According to r2SCAN + SOC, KYHg2F8 (Pmmm) has a VB spin splitting of 0.00 meV, a coefficient α of the SOC-induced valence-band spin splitting of 0.00 eV Å, a conduction-band spin splitting of 0.00 meV and a spin-splitting coefficient α for conduction electrons of 0.00 eV Å.